With r²SCAN+rVV10, we obtain for initially unpassivated, dimerized diamond (100) in the symmetric (2×1) structure, after adsorbing 7.9 fluorine atoms per nm² (1.01 nm² surface cell) (remark: from a provisional projection; r2SCAN+rVV10's magnetism here may be an artefact) an ICOHP_avg,before of retained C–C back bonds for surface C that ends up bonded to 1 added F of -12.84 eV and an avg. ICOHP (C–C back bonds, intact), after modification, surface C bound to 1 added F of -10.30 eV.
Calculations on 4H-SiC(0001) with 1 ML of OH atop Si, after OH-to-F exchange at 3.1 sites per nm² (0.98 nm² surface cell) with r²SCAN+rVV10 (remark: from a provisional projection; on the hexagonally stacked one of this polytype's two terraces; the starting surface has a lower form) yield an ICOHP_avg,before of retained Si–C back bonds for surface Si that ends up bonded to 1 added F of -7.24 eV and a final-state average ICOHP of the unbroken back bonds to C of surface Si atoms having 1 added F neighbors of -7.37 eV.